Simulation summary

Al2GeSe3Br2 [P-3m1] was studied in r²SCAN+D4, where its formation energy equals -0.9 eV per atom. Within r2SCAN, ordered Na0.5Li0.5VO3 [R3] is found to have a formation energy of -2.5 eV per atom.